A surface Ti atom (bonded to 8 Si, and to Br of the adsorbate; 0.1 Å above the adsorbate-free surface's top heavy atom; one of 2 alike) beside intact adsorbed TiBr4 on clean C54 TiSi₂(001) surface (areal coverage of 0.64 per square nanometer) was studied in RPBE ΔSCF on r2SCAN+rVV10 geometries (remark: its lab check passed, but had no case like this; the thin slab distorts; the surface is metastable, as it has a lower form; partly dissociated, with a bond stretched by over 18%; its calibration, in a metal, may not carry over), where its core-level Ti 2p3/2 binding energy (from the Fermi level, calibrated to one measured line) equals 454.04 eV.